Relaxed structures from a DFT study of Si2Cl6 adsorbed on Si-terminated NiSi2(111) precovered with 7.8 Cl per nm²

They can include metastable forms and reference structures, such as a clean host or a free molecule. Learned potentials proposed many of the starting structures, and made any amorphous part.

A slab (Cl15Ni36Si74), relaxed in rev-vdW-DF2 with the first 54 atoms held:
125
Lattice="11.5344 0 0 -5.7672 9.9891 0 0 0 32.5" pbc="T T F"
Si 0 2.22 6
Si 3.845 2.22 6
Si 7.69 2.22 6
Si -1.922 5.55 6
Si 1.922 5.55 6
Si 5.767 5.55 6
Si -3.845 8.879 6
Si 0 8.879 6
Si 3.845 8.879 6
Ni 1.922 1.11 6.785
Ni 5.767 1.11 6.785
Ni 9.612 1.11 6.785
Ni 0 4.44 6.785
Ni 3.845 4.44 6.785
Ni 7.69 4.44 6.785
Ni -1.922 7.769 6.785
Ni 1.922 7.769 6.785
Ni 5.767 7.769 6.785
Si 0 0 7.57
Si 3.845 0 7.57
Si 7.69 0 7.57
Si -1.922 3.33 7.57
Si 1.922 3.33 7.57
Si 5.767 3.33 7.57
Si -3.845 6.659 7.57
Si 0 6.659 7.57
Si 3.845 6.659 7.57
Si 1.922 1.11 9.139
Si 5.767 1.11 9.139
Si 9.612 1.11 9.139
Si 0 4.44 9.139
Si 3.845 4.44 9.139
Si 7.69 4.44 9.139
Si -1.922 7.769 9.139
Si 1.922 7.769 9.139
Si 5.767 7.769 9.139
Ni 0 0 9.924
Ni 3.845 0 9.924
Ni 7.69 0 9.924
Ni -1.922 3.33 9.924
Ni 1.922 3.33 9.924
Ni 5.767 3.33 9.924
Ni -3.845 6.659 9.924
Ni 0 6.659 9.924
Ni 3.845 6.659 9.924
Si 0 2.22 10.709
Si 3.845 2.22 10.709
Si 7.69 2.22 10.709
Si -1.922 5.55 10.709
Si 1.922 5.55 10.709
Si 5.767 5.55 10.709
Si -3.845 8.879 10.709
Si 0 8.879 10.709
Si 3.845 8.879 10.709
Si -1.896 3.314 12.302
Si 1.949 3.314 12.302
Si 5.794 3.314 12.302
Si -3.818 6.643 12.302
Si 0.027 6.644 12.303
Si 3.871 6.643 12.302
Si -5.741 9.972 12.302
Si -1.895 9.973 12.303
Si 1.949 9.973 12.303
Ni 0.028 2.203 13.029
Ni 3.874 2.204 13.029
Ni 7.717 2.204 13.028
Ni -1.895 5.533 13.028
Ni 1.95 5.533 13.029
Ni 5.795 5.533 13.027
Ni -3.817 8.861 13.029
Ni 0.028 8.862 13.029
Ni 3.873 8.862 13.029
Si 1.951 1.093 13.819
Si 5.796 1.093 13.826
Si 9.638 1.093 13.822
Si 0.027 4.424 13.822
Si 3.873 4.424 13.825
Si 7.716 4.423 13.826
Si -1.894 7.752 13.826
Si 1.95 7.753 13.828
Si 5.794 7.751 13.824
Si 0.048 2.19 15.512
Si 3.897 2.191 15.514
Si 7.738 2.191 15.514
Si -1.875 5.52 15.514
Si 1.971 5.521 15.514
Si 5.816 5.52 15.514
Si -3.795 8.847 15.513
Si 0.05 8.849 15.516
Si 3.892 8.848 15.514
Ni 1.974 1.079 16.062
Ni 5.819 1.08 16.072
Ni 9.661 1.08 16.067
Ni 0.049 4.41 16.067
Ni 3.896 4.41 16.07
Ni 7.738 4.41 16.072
Ni -1.872 7.737 16.072
Ni 1.972 7.739 16.076
Ni 5.817 7.738 16.07
Si -1.874 3.3 16.968
Si 1.972 3.299 16.959
Si 5.816 3.3 16.978
Si -3.795 6.629 16.977
Si 0.05 6.628 16.977
Si 3.895 6.629 16.977
Si -5.716 9.96 16.957
Si -1.872 9.958 16.969
Si 1.973 9.96 16.977
Cl -1.874 3.297 19.037
Cl 1.966 3.294 19.027
Cl 5.81 3.297 19.05
Cl -3.797 6.634 19.049
Cl 0.044 6.622 19.049
Cl 3.896 6.63 19.049
Cl -5.716 9.967 19.025
Cl -1.881 9.961 19.037
Cl 1.974 9.966 19.049
Cl 10.026 1.086 22.089
Cl 3.436 2.086 22.108
Cl 0.166 3.975 22.103
Cl -3.995 9.18 22.101
Si 1.989 0.989 23.057
Si -0.064 2.174 23.052
Cl 2.576 0.649 24.989
Cl -0.662 2.513 24.981

A slab (Cl15Ni36Si74), relaxed in rev-vdW-DF2 with the first 54 atoms held:
125
Lattice="11.5344 0 0 -5.7672 9.9891 0 0 0 32.5" pbc="T T F"
Si 0 2.22 6
Si 3.845 2.22 6
Si 7.69 2.22 6
Si -1.922 5.55 6
Si 1.922 5.55 6
Si 5.767 5.55 6
Si -3.845 8.879 6
Si 0 8.879 6
Si 3.845 8.879 6
Ni 1.922 1.11 6.785
Ni 5.767 1.11 6.785
Ni 9.612 1.11 6.785
Ni 0 4.44 6.785
Ni 3.845 4.44 6.785
Ni 7.69 4.44 6.785
Ni -1.922 7.769 6.785
Ni 1.922 7.769 6.785
Ni 5.767 7.769 6.785
Si 0 0 7.57
Si 3.845 0 7.57
Si 7.69 0 7.57
Si -1.922 3.33 7.57
Si 1.922 3.33 7.57
Si 5.767 3.33 7.57
Si -3.845 6.659 7.57
Si 0 6.659 7.57
Si 3.845 6.659 7.57
Si 1.922 1.11 9.139
Si 5.767 1.11 9.139
Si 9.612 1.11 9.139
Si 0 4.44 9.139
Si 3.845 4.44 9.139
Si 7.69 4.44 9.139
Si -1.922 7.769 9.139
Si 1.922 7.769 9.139
Si 5.767 7.769 9.139
Ni 0 0 9.924
Ni 3.845 0 9.924
Ni 7.69 0 9.924
Ni -1.922 3.33 9.924
Ni 1.922 3.33 9.924
Ni 5.767 3.33 9.924
Ni -3.845 6.659 9.924
Ni 0 6.659 9.924
Ni 3.845 6.659 9.924
Si 0 2.22 10.709
Si 3.845 2.22 10.709
Si 7.69 2.22 10.709
Si -1.922 5.55 10.709
Si 1.922 5.55 10.709
Si 5.767 5.55 10.709
Si -3.845 8.879 10.709
Si 0 8.879 10.709
Si 3.845 8.879 10.709
Si -1.894 3.313 12.303
Si 1.95 3.312 12.302
Si 5.795 3.313 12.302
Si -3.816 6.643 12.302
Si 0.028 6.642 12.302
Si 3.873 6.643 12.302
Si -5.739 9.973 12.302
Si -1.894 9.972 12.302
Si 1.951 9.973 12.302
Ni 0.029 2.202 13.029
Ni 3.874 2.201 13.028
Ni 7.719 2.202 13.029
Ni -1.893 5.532 13.029
Ni 1.951 5.531 13.029
Ni 5.797 5.532 13.029
Ni -3.815 8.862 13.028
Ni 0.03 8.861 13.028
Ni 3.874 8.862 13.029
Si 1.951 1.093 13.827
Si 5.797 1.092 13.823
Si 9.642 1.093 13.827
Si 0.029 4.421 13.827
Si 3.874 4.421 13.821
Si 7.719 4.422 13.825
Si -1.893 7.752 13.823
Si 1.952 7.752 13.822
Si 5.797 7.753 13.821
Si 0.052 2.189 15.515
Si 3.897 2.186 15.514
Si 7.742 2.189 15.515
Si -1.87 5.518 15.514
Si 1.974 5.516 15.513
Si 5.819 5.518 15.513
Si -3.791 8.85 15.514
Si 0.054 8.847 15.513
Si 3.898 8.85 15.514
Ni 1.975 1.079 16.074
Ni 5.821 1.076 16.068
Ni 9.665 1.079 16.074
Ni 0.053 4.407 16.074
Ni 3.898 4.405 16.066
Ni 7.743 4.408 16.071
Ni -1.867 7.738 16.068
Ni 1.978 7.736 16.067
Ni 5.823 7.739 16.066
Si -1.87 3.299 16.978
Si 1.976 3.298 16.976
Si 5.82 3.296 16.967
Si -3.79 6.629 16.967
Si 0.054 6.628 16.971
Si 3.901 6.626 16.958
Si -5.714 9.957 16.976
Si -1.869 9.957 16.974
Si 1.976 9.956 16.972
Cl 1.982 3.307 19.047
Cl 5.81 3.284 19.037
Cl -3.785 6.643 19.037
Cl 0.058 6.638 19.041
Cl 3.914 6.618 19.025
Cl -5.72 9.947 19.048
Cl 1.97 9.947 19.042
Cl -1.87 9.958 19.044
Cl -1.876 3.303 19.05
Cl 6.169 5.315 21.96
Cl 2.018 5.747 22.072
Cl 3.7 8.645 22.097
Si 3.238 6.967 23.179
Si 5.209 5.819 23.697
Cl 4.752 4.119 24.744
Cl 6.423 7.02 24.826
Cl 2.281 7.507 24.906

A slab (Cl15Ni36Si74), relaxed in rev-vdW-DF2 with the first 54 atoms held:
125
Lattice="11.5344 0 0 -5.7672 9.9891 0 0 0 32.5" pbc="T T F"
Si 0 2.22 6
Si 3.845 2.22 6
Si 7.69 2.22 6
Si -1.922 5.55 6
Si 1.922 5.55 6
Si 5.767 5.55 6
Si -3.845 8.879 6
Si 0 8.879 6
Si 3.845 8.879 6
Ni 1.922 1.11 6.785
Ni 5.767 1.11 6.785
Ni 9.612 1.11 6.785
Ni 0 4.44 6.785
Ni 3.845 4.44 6.785
Ni 7.69 4.44 6.785
Ni -1.922 7.769 6.785
Ni 1.922 7.769 6.785
Ni 5.767 7.769 6.785
Si 0 0 7.57
Si 3.845 0 7.57
Si 7.69 0 7.57
Si -1.922 3.33 7.57
Si 1.922 3.33 7.57
Si 5.767 3.33 7.57
Si -3.845 6.659 7.57
Si 0 6.659 7.57
Si 3.845 6.659 7.57
Si 1.922 1.11 9.139
Si 5.767 1.11 9.139
Si 9.612 1.11 9.139
Si 0 4.44 9.139
Si 3.845 4.44 9.139
Si 7.69 4.44 9.139
Si -1.922 7.769 9.139
Si 1.922 7.769 9.139
Si 5.767 7.769 9.139
Ni 0 0 9.924
Ni 3.845 0 9.924
Ni 7.69 0 9.924
Ni -1.922 3.33 9.924
Ni 1.922 3.33 9.924
Ni 5.767 3.33 9.924
Ni -3.845 6.659 9.924
Ni 0 6.659 9.924
Ni 3.845 6.659 9.924
Si 0 2.22 10.709
Si 3.845 2.22 10.709
Si 7.69 2.22 10.709
Si -1.922 5.55 10.709
Si 1.922 5.55 10.709
Si 5.767 5.55 10.709
Si -3.845 8.879 10.709
Si 0 8.879 10.709
Si 3.845 8.879 10.709
Si -1.895 3.315 12.302
Si 1.95 3.315 12.302
Si 5.796 3.316 12.302
Si -3.817 6.645 12.302
Si 0.028 6.645 12.302
Si 3.873 6.645 12.302
Si -5.739 9.974 12.302
Si -1.894 9.975 12.302
Si 1.951 9.975 12.302
Ni 0.029 2.204 13.029
Ni 3.874 2.205 13.029
Ni 7.719 2.205 13.029
Ni -1.893 5.535 13.028
Ni 1.952 5.534 13.028
Ni 5.798 5.535 13.028
Ni -3.815 8.864 13.028
Ni 0.029 8.864 13.029
Ni 3.874 8.864 13.029
Si 1.951 1.095 13.822
Si 5.797 1.095 13.824
Si 9.64 1.095 13.825
Si 0.029 4.425 13.821
Si 3.875 4.426 13.822
Si 7.719 4.426 13.826
Si -1.894 7.755 13.826
Si 1.952 7.755 13.824
Si 5.797 7.755 13.826
Si 0.05 2.193 15.514
Si 3.898 2.195 15.513
Si 7.741 2.195 15.514
Si -1.871 5.525 15.514
Si 1.976 5.525 15.512
Si 5.822 5.526 15.514
Si -3.793 8.853 15.514
Si 0.052 8.854 15.514
Si 3.897 8.853 15.514
Ni 1.976 1.083 16.066
Ni 5.819 1.084 16.07
Ni 9.663 1.083 16.072
Ni 0.053 4.414 16.066
Ni 3.902 4.416 16.066
Ni 7.744 4.414 16.073
Ni -1.869 7.744 16.072
Ni 1.975 7.742 16.07
Ni 5.821 7.744 16.073
Si -1.869 3.304 16.972
Si 1.977 3.305 16.954
Si 5.821 3.304 16.974
Si -3.791 6.634 16.977
Si 0.053 6.633 16.972
Si 3.898 6.634 16.974
Si -5.714 9.964 16.973
Si -1.87 9.964 16.973
Si 1.974 9.962 16.968
Cl -1.859 3.306 19.042
Cl 1.985 3.313 19.019
Cl 5.819 3.301 19.045
Cl -3.793 6.635 19.048
Cl 0.051 6.633 19.043
Cl 3.892 6.637 19.045
Cl -5.711 9.977 19.043
Cl -1.877 9.969 19.045
Cl 1.953 9.954 19.039
Cl 9.445 0.986 21.957
Cl 0.349 4.365 22.044
Cl 2.028 1.461 22.086
Si 0.806 2.708 23.16
Si 10.365 1.575 23.69
Cl 9.124 2.827 24.733
Cl 5.037 9.92 24.828
Cl 1.757 3.285 24.878

A slab (Cl15Ni36Si74), relaxed in rev-vdW-DF2 with the first 54 atoms held:
125
Lattice="11.5344 0 0 -5.7672 9.9891 0 0 0 32.5" pbc="T T F"
Si 0 2.22 6
Si 3.845 2.22 6
Si 7.69 2.22 6
Si -1.922 5.55 6
Si 1.922 5.55 6
Si 5.767 5.55 6
Si -3.845 8.879 6
Si 0 8.879 6
Si 3.845 8.879 6
Ni 1.922 1.11 6.785
Ni 5.767 1.11 6.785
Ni 9.612 1.11 6.785
Ni 0 4.44 6.785
Ni 3.845 4.44 6.785
Ni 7.69 4.44 6.785
Ni -1.922 7.769 6.785
Ni 1.922 7.769 6.785
Ni 5.767 7.769 6.785
Si 0 0 7.57
Si 3.845 0 7.57
Si 7.69 0 7.57
Si -1.922 3.33 7.57
Si 1.922 3.33 7.57
Si 5.767 3.33 7.57
Si -3.845 6.659 7.57
Si 0 6.659 7.57
Si 3.845 6.659 7.57
Si 1.922 1.11 9.139
Si 5.767 1.11 9.139
Si 9.612 1.11 9.139
Si 0 4.44 9.139
Si 3.845 4.44 9.139
Si 7.69 4.44 9.139
Si -1.922 7.769 9.139
Si 1.922 7.769 9.139
Si 5.767 7.769 9.139
Ni 0 0 9.924
Ni 3.845 0 9.924
Ni 7.69 0 9.924
Ni -1.922 3.33 9.924
Ni 1.922 3.33 9.924
Ni 5.767 3.33 9.924
Ni -3.845 6.659 9.924
Ni 0 6.659 9.924
Ni 3.845 6.659 9.924
Si 0 2.22 10.709
Si 3.845 2.22 10.709
Si 7.69 2.22 10.709
Si -1.922 5.55 10.709
Si 1.922 5.55 10.709
Si 5.767 5.55 10.709
Si -3.845 8.879 10.709
Si 0 8.879 10.709
Si 3.845 8.879 10.709
Si -1.896 3.314 12.302
Si 1.949 3.314 12.302
Si 5.794 3.314 12.303
Si -3.818 6.644 12.302
Si 0.027 6.644 12.302
Si 3.872 6.644 12.302
Si -5.74 9.973 12.303
Si -1.896 9.973 12.302
Si 1.949 9.973 12.303
Ni 0.028 2.203 13.029
Ni 3.872 2.203 13.029
Ni 7.718 2.203 13.028
Ni -1.894 5.533 13.028
Ni 1.95 5.533 13.028
Ni 5.795 5.533 13.029
Ni -3.816 8.862 13.028
Ni 0.028 8.862 13.029
Ni 3.873 8.863 13.029
Si 1.95 1.093 13.824
Si 5.795 1.093 13.823
Si 9.639 1.094 13.826
Si 0.028 4.424 13.823
Si 3.872 4.423 13.824
Si 7.717 4.423 13.823
Si -1.895 7.753 13.827
Si 1.95 7.753 13.824
Si 5.795 7.753 13.825
Si 0.049 2.191 15.514
Si 3.893 2.19 15.514
Si 7.738 2.19 15.514
Si -1.873 5.521 15.514
Si 1.971 5.522 15.513
Si 5.816 5.521 15.514
Si -3.795 8.849 15.514
Si 0.049 8.85 15.515
Si 3.895 8.851 15.515
Ni 1.972 1.078 16.07
Ni 5.816 1.08 16.069
Ni 9.662 1.081 16.072
Ni 0.051 4.411 16.068
Ni 3.894 4.41 16.07
Ni 7.739 4.41 16.069
Ni -1.872 7.739 16.073
Ni 1.973 7.74 16.07
Ni 5.818 7.74 16.071
Si -1.872 3.301 16.968
Si 1.971 3.299 16.967
Si 5.816 3.3 16.967
Si -3.795 6.629 16.974
Si 0.051 6.63 16.975
Si 3.895 6.631 16.971
Si -5.718 9.959 16.976
Si -1.873 9.959 16.974
Si 1.972 9.959 16.971
Cl -1.865 3.32 19.038
Cl 1.959 3.284 19.037
Cl 5.814 3.301 19.037
Cl -3.804 6.621 19.045
Cl 0.055 6.631 19.046
Cl 3.9 6.635 19.04
Cl -5.723 9.958 19.047
Cl -1.87 9.972 19.044
Cl 1.959 9.957 19.04
Cl 7.901 2.194 21.921
Cl 3.697 4.413 21.921
Cl 4.909 0.85 22.543
Cl 6.688 5.759 22.545
Si 6.286 2.229 23.178
Si 5.312 4.378 23.178
Cl 6.903 1.754 25.071
Cl 4.693 4.851 25.072

A slab (Cl15Ni36Si74), relaxed in rev-vdW-DF2 with the first 54 atoms held:
125
Lattice="11.5344 0 0 -5.7672 9.9891 0 0 0 32.5" pbc="T T F"
Si 0 2.22 6
Si 3.845 2.22 6
Si 7.69 2.22 6
Si -1.922 5.55 6
Si 1.922 5.55 6
Si 5.767 5.55 6
Si -3.845 8.879 6
Si 0 8.879 6
Si 3.845 8.879 6
Ni 1.922 1.11 6.785
Ni 5.767 1.11 6.785
Ni 9.612 1.11 6.785
Ni 0 4.44 6.785
Ni 3.845 4.44 6.785
Ni 7.69 4.44 6.785
Ni -1.922 7.769 6.785
Ni 1.922 7.769 6.785
Ni 5.767 7.769 6.785
Si 0 0 7.57
Si 3.845 0 7.57
Si 7.69 0 7.57
Si -1.922 3.33 7.57
Si 1.922 3.33 7.57
Si 5.767 3.33 7.57
Si -3.845 6.659 7.57
Si 0 6.659 7.57
Si 3.845 6.659 7.57
Si 1.922 1.11 9.139
Si 5.767 1.11 9.139
Si 9.612 1.11 9.139
Si 0 4.44 9.139
Si 3.845 4.44 9.139
Si 7.69 4.44 9.139
Si -1.922 7.769 9.139
Si 1.922 7.769 9.139
Si 5.767 7.769 9.139
Ni 0 0 9.924
Ni 3.845 0 9.924
Ni 7.69 0 9.924
Ni -1.922 3.33 9.924
Ni 1.922 3.33 9.924
Ni 5.767 3.33 9.924
Ni -3.845 6.659 9.924
Ni 0 6.659 9.924
Ni 3.845 6.659 9.924
Si 0 2.22 10.709
Si 3.845 2.22 10.709
Si 7.69 2.22 10.709
Si -1.922 5.55 10.709
Si 1.922 5.55 10.709
Si 5.767 5.55 10.709
Si -3.845 8.879 10.709
Si 0 8.879 10.709
Si 3.845 8.879 10.709
Si -1.895 3.314 12.302
Si 1.95 3.314 12.302
Si 5.794 3.314 12.302
Si -3.818 6.643 12.302
Si 0.027 6.644 12.303
Si 3.872 6.643 12.302
Si -5.74 9.974 12.302
Si -1.895 9.974 12.302
Si 1.95 9.973 12.302
Ni 0.028 2.204 13.029
Ni 3.874 2.204 13.029
Ni 7.718 2.203 13.027
Ni -1.894 5.533 13.029
Ni 1.951 5.533 13.028
Ni 5.795 5.533 13.029
Ni -3.816 8.863 13.029
Ni 0.029 8.863 13.029
Ni 3.873 8.863 13.029
Si 1.951 1.095 13.822
Si 5.796 1.094 13.824
Si 9.64 1.094 13.823
Si 0.029 4.424 13.826
Si 3.872 4.424 13.827
Si 7.718 4.423 13.824
Si -1.894 7.753 13.822
Si 1.951 7.752 13.826
Si 5.795 7.753 13.822
Si 0.05 2.192 15.514
Si 3.895 2.192 15.514
Si 7.74 2.191 15.513
Si -1.872 5.52 15.514
Si 1.973 5.521 15.515
Si 5.816 5.519 15.514
Si -3.795 8.85 15.513
Si 0.051 8.85 15.514
Si 3.894 8.85 15.514
Ni 1.974 1.081 16.067
Ni 5.819 1.081 16.069
Ni 9.662 1.081 16.069
Ni 0.052 4.41 16.073
Ni 3.896 4.41 16.073
Ni 7.741 4.409 16.069
Ni -1.87 7.739 16.067
Ni 1.974 7.739 16.073
Ni 5.818 7.739 16.067
Si -1.872 3.3 16.974
Si 1.973 3.3 16.975
Si 5.818 3.3 16.975
Si -3.794 6.629 16.964
Si 0.051 6.63 16.975
Si 3.896 6.63 16.975
Si -5.717 9.96 16.964
Si -1.871 9.96 16.964
Si 1.973 9.96 16.974
Cl -1.874 3.301 19.045
Cl 1.971 3.294 19.047
Cl 5.816 3.302 19.045
Cl -3.795 6.629 19.032
Cl 0.043 6.635 19.047
Cl 3.9 6.635 19.047
Cl -5.721 9.962 19.032
Cl -1.872 9.962 19.032
Cl 1.971 9.961 19.045
Cl 1.961 0.797 22.095
Cl -2.121 7.89 22.097
Cl 6.063 7.878 22.093
Si -3.801 8.851 22.772
Si -3.802 8.851 25.109
Cl -3.785 6.919 25.786
Cl -5.484 9.802 25.787
Cl -2.138 9.832 25.788
